Crystal & System & Theory & Remark & log10(reaction probability per collision from the gas) at 300 °C, site blocking by the layer ignored \\
\hline
dissociation of adsorbed RhH(CO)4 into adsorbed Rh(CO)4 and H on CO-precovered Rh(111) (7.9 CO per nm²) & 1.01 nm² cell & harmonic transition-state theory on r2SCAN+rVV10//rev-vdW-DF2 & the same calculation in rev-vdW-DF2 missed its lab check on clean surfaces' barriers; only an estimate, as no saddle converged; the slab's lower magnetic state isn't used; may be too fast, as any rise to the separated fragments isn't counted & 0.0 \\
H loss from adsorbed CH3CH2OH to give CH3CH2O* and H* on Mo(110) after preadsorption of 2.3 C5H5 per nm² & 1.75 nm² cell & harmonic transition-state theory on r2SCAN+rVV10//rev-vdW-DF2 & the same calculation in rev-vdW-DF2 missed its lab check on clean surfaces' barriers; any barrier to entering the layer is left out & 0.0 \\
reaction Ru(cymene)(chd)* → Ru(chd)* + cymene* on Ru(0001) precovered with 3.8 NH per nm² & 1.59 nm² cell, chd: 1,3-cyclohexadiene, cymene: p-cymene & harmonic transition-state theory on rev-vdW-DF2 & this method missed its lab check on clean surfaces' barriers; any barrier to entering the layer is left out; DFT didn't follow the whole path; the saddle is mainly another motion than the bond's breaking; may be too fast, as any rise to the separated fragments isn't counted & -4.5 \\
reaction Ir(MeCp)(chd)* → Ir(MeCp)* + chd* on Ir(211) precovered with 7.7 O per nm² & 1.82 nm² cell, chd: 1,3-cyclohexadiene & harmonic transition-state theory on RPBE//rev-vdW-DF2 & the barrier may be far too high, as the path may not begin at the reactant's lowest pose; any barrier to entering the layer is left out; DFT didn't follow the whole path; may be too fast, as any rise to the separated fragments isn't counted & -16.1 \\